Simulation summary

monoclinic Ge₃SiC (No. 8)
functional: r²SCAN
mean atomic volume: 17.4 Å3/atom

monoclinic Ti₅TaN₆ (No. 12)
functional: SevenNet-l3i5 (machine-learned potential)
mean atomic volume: 9.8 Å3/atom

rhombohedral TaNb₂Ag₆ (No. 166)
functional: HSE
mean atomic volume: 17.2 Å3/atom

monoclinic Li₃AlGa₂O₆ (No. 12)
functional: SevenNet-0 (machine-learned potential)
mean atomic volume: 8.9 Å3/atom